Simulation summary

Within PBEsol, Ge3 Pt2 Zr1 [Pm] is found to have a density of states N(E) averaged over approximately E_F ± 0.2 eV of 0.541 states/eV per atom, a G_VRH of 20.63 GPa, a modulus of elasticity (Hill average) of 58.30 GPa, an orientationally averaged unscreened plasma frequency of 3.205 eV, a (ρλ)_avg over directions of 19.68 10⁻¹⁶ Ω m² and a ν (Hill average) of 0.413.

Within PBEsol, Au1 Ca1 La2 [R-3m] (remark: without LO-TO splitting) is found to have a highest Γ-point phonon frequency of 126 cm⁻¹.

Sc4Ga5Si3 [Cm] was studied in LDA, where its mean atomic volume equals 17 Å³ per atom.

Ca1 Mg1 Mo1 O6 Sr1 [F-43m] was studied in r2SCAN (remark: doubtful), where its directional harmonic mean hole mass ⟨1/m_h*⟩⁻¹ equals 1.338 m0.

Within HSE06, Bi3 K3 S1 Se3 Te2 [Cm] is found to have a calculated E_gap of 1.7 eV.

Within GFN1-xTB (tight binding), Mo1 S4 Ti1 [R3m] (remark: doubtful: it relaxed to a cell whose proportions differ from the given one's by over 8%; without LO-TO splitting) is found to have a highest Γ-point phonon frequency of 394 cm⁻¹.

NiCuGa2 [I-4m2] was studied in HSE06, where its elastic Debye temperature θ_D equals 313.3 K.

Within r2SCAN, K1 O6 Rb3 S1 Se1 [P3m1] is found to have a theoretical density of 3.458 g/cm3, a mean nearest-neighbour distance of 2.056 Å, an a-axis length of 6.161 Å, a c-axis lattice parameter of 7.342 Å, an average distance from K to its 6 nearest neighbors of 2.650 Å and an average distance from Rb to its 6 nearest neighbors of 3.060 Å.

Within HSE06, InGaAsSb [Pmm2] (-4.5% uniaxial strain along [100], other dimensions held) is found to have a calculated direct band gap of 0.234 eV.

Within PBEsol, Sn2CN4 [Aea2] (+1.2% uniaxial strain along [001]) is found to have a lowest q = 0 optical phonon frequency ν_opt (minus sign if imaginary) of 35.73 cm⁻¹, an average high-frequency dielectric constant of 4.484 and a long-wavelength refractive index n_∞ averaged over polarisation directions of 2.118.

Ca1 Ir1 Rh3 Y1 [R3m] was studied in PET-OMAD-S (machine-learned potential), where its transverse elastic wave velocity in the polycrystal equals 2.583 km/s and its elastic Debye temperature θ_D equals 333.3 K.

MgTiRuIr [F-43m] (-2% biaxial strain in the (111) plane) was studied in LDA+SOC, where its density of states N(E) averaged over approximately E_F ± 0.2 eV equals 0.708 states/eV per atom and its average electron speed at the Fermi level equals 4.154 10⁵ m/s.